First-principles data

Formula	Space group	Functional	Result
Sn3W(PO4)6	R3, no. 146	r2SCAN meta-GGA	298 K rms displacement ⟨u_c²⟩^(1/2) of oxygen atoms 0.116 Å; square root of the mean-square displacement (MSD) of O along an axis normal to c at 298 K 0.106 Å
LaNiSn2	Cmcm, no. 63	r2SCAN meta-GGA	root-mean-square displacement of tin atoms along a at 298 K 0.106 Å; rms displacement of Sn along the b axis at 298 K 0.087 Å; 298 K rms displacement ⟨u_c²⟩^(1/2) of tin atoms 0.080 Å
Ba2YInS5	Cmc21, no. 36	r²SCAN+rVV10	root-mean-square displacement of barium atoms along a at 298 K 0.092 Å; rms displacement of Ba along the b axis at 298 K 0.105 Å; 298 K rms displacement ⟨u_c²⟩^(1/2) of barium atoms 0.107 Å; root-mean-square displacement of yttrium atoms along a at 298 K 0.085 Å; rms displacement of Y along the b axis at 298 K 0.097 Å; 298 K rms displacement ⟨u_c²⟩^(1/2) of yttrium atoms 0.095 Å
Tm(SO4)(OH)	P21/c	r2SCAN meta-GGA	root-mean-square displacement of sulfur atoms along a at 298 K 0.067 Å; rms displacement of S along the b axis at 298 K 0.069 Å; 298 K rms displacement ⟨u_c²⟩^(1/2) of sulfur atoms 0.071 Å; root-mean-square displacement of oxygen atoms along a at 298 K 0.094 Å; rms displacement of O along the b axis at 298 K 0.097 Å; 298 K rms displacement ⟨u_c²⟩^(1/2) of oxygen atoms 0.095 Å
Y3AlTiS7	P63, no. 173	r2SCAN meta-GGA	298 K rms displacement ⟨u_c²⟩^(1/2) of sulfur atoms 0.086 Å; square root of the mean-square displacement (MSD) of S along an axis normal to c at 298 K 0.091 Å
Li2CdSiO4	Pmn21, no. 31	r2SCAN meta-GGA	root-mean-square displacement of lithium atoms along a at 298 K 0.105 Å; rms displacement of Li along the b axis at 298 K 0.102 Å; 298 K rms displacement ⟨u_c²⟩^(1/2) of lithium atoms 0.106 Å; root-mean-square displacement of cadmium atoms along a at 298 K 0.081 Å; rms displacement of Cd along the b axis at 298 K 0.105 Å; 298 K rms displacement ⟨u_c²⟩^(1/2) of cadmium atoms 0.098 Å
LiBiPd2O4	P4/nmm, no. 129	r2SCAN meta-GGA	298 K rms displacement ⟨u_c²⟩^(1/2) of oxygen atoms 0.093 Å; square root of the mean-square displacement (MSD) of O along an axis normal to c at 298 K 0.082 Å
Na3CrCl6	P-31c, no. 163	r²SCAN+U	298 K rms displacement ⟨u_c²⟩^(1/2) of sodium atoms 0.170 Å; square root of the mean-square displacement (MSD) of Na along an axis normal to c at 298 K 0.160 Å; 298 K rms displacement ⟨u_c²⟩^(1/2) of chromium atoms 0.130 Å; square root of the mean-square displacement (MSD) of Cr along an axis normal to c at 298 K 0.123 Å; 298 K rms displacement ⟨u_c²⟩^(1/2) of chlorine atoms 0.158 Å; square root of the mean-square displacement (MSD) of Cl along an axis normal to c at 298 K 0.158 Å
YAgP2Se6	P-31c, no. 163	r²SCAN+rVV10	298 K rms displacement ⟨u_c²⟩^(1/2) of selenium atoms 0.147 Å; square root of the mean-square displacement (MSD) of Se along an axis normal to c at 298 K 0.133 Å
Ba2Mg3Si4	C2/m, no. 12	r2SCAN meta-GGA	root-mean-square displacement of barium atoms along a at 298 K 0.094 Å; rms displacement of Ba along the b axis at 298 K 0.089 Å; 298 K rms displacement ⟨u_c²⟩^(1/2) of barium atoms 0.088 Å; root-mean-square displacement of magnesium atoms along a at 298 K 0.096 Å; rms displacement of Mg along the b axis at 298 K 0.097 Å; 298 K rms displacement ⟨u_c²⟩^(1/2) of magnesium atoms 0.100 Å
Pb2UTeO8	P21/c, no. 14	r2SCAN meta-GGA	root-mean-square displacement of lead atoms along a at 298 K 0.102 Å; rms displacement of Pb along the b axis at 298 K 0.097 Å; 298 K rms displacement ⟨u_c²⟩^(1/2) of lead atoms 0.097 Å; root-mean-square displacement of uranium atoms along a at 298 K 0.073 Å; rms displacement of U along the b axis at 298 K 0.062 Å; 298 K rms displacement ⟨u_c²⟩^(1/2) of uranium atoms 0.061 Å
NaSmS2	R-3m	r2SCAN meta-GGA	298 K rms displacement ⟨u_c²⟩^(1/2) of sodium atoms 0.125 Å; square root of the mean-square displacement (MSD) of Na along an axis normal to c at 298 K 0.141 Å; 298 K rms displacement ⟨u_c²⟩^(1/2) of samarium atoms 0.102 Å; square root of the mean-square displacement (MSD) of Sm along an axis normal to c at 298 K 0.080 Å; 298 K rms displacement ⟨u_c²⟩^(1/2) of sulfur atoms 0.096 Å; square root of the mean-square displacement (MSD) of S along an axis normal to c at 298 K 0.090 Å